DFT-r2SCAN run on Al2PSb(110) slab [I-42d, No. 122], 6.2 Å thick film finished: γ_surf = 0.84 J/m^2
r2SCAN+D4 run on CsO(110) slab [Cmce, No. 64], 8.0 Å thick film finished: γ_surf = 0.29 J/m^2
DFT-r2SCAN run on SrHfP2(11-20) slab [R3m, No. 160], 11.5 Å thick film finished: γ_surf = 0.97 J/m^2
MACE-MPA-0 (machine-learned potential) run on Ba5CaMg4(101) slab [P4/mmm, No. 123], 16.7 Å thick film finished: γ_surf = 0.41 J/m^2
DFT-PBEsol run on Y3CuZn2(110) slab [P4/mmm, No. 123], 9.8 Å thick film finished: γ_surf = 1.17 J/m^2
r2SCAN+D3(BJ)-ATM run on Pd4Ag3 [I4/mmm], (001) surface, 14.0 Å film (remark: doubtful: it includes the strain energy of another functional's geometry) finished: γ_surf = 1.26 J/m^2
DFT-r2SCAN run on NiAuIn2(11-20) slab [P-3m1, No. 164], 8.3 Å thick film finished: γ_surf = 0.95 J/m^2
GAM run on Fe2Pd8Al [C2/m], (100) surface, 13.2 Å film (remark: doubtful: it includes the strain energy of another functional's geometry) finished: γ_surf = 1.58 J/m^2
DFT (LDA) run on AlB2P2As(100) slab [C2, No. 5], 15.4 Å thick film (remark: doubtful: it includes the strain energy of another functional's geometry) finished: γ_surf = 1.45 J/m^2
DFT-HSE06 run on Al5P2As2Sb [R3m], (11-20) surface, 6.0 Å film finished: γ_surf = 0.81 J/m^2
r2SCAN+rVV10+SOC run on InGaAsSb [P2221], (110) surface, 17.3 Å film (remark: doubtful: it includes the strain energy of another functional's geometry) finished: γ_surf = 0.60 J/m^2
DFT-r2SCAN run on RhCo3Ni2(11-20) slab [P3m1, No. 156], 3.8 Å thick film finished: γ_surf = 2.41 J/m^2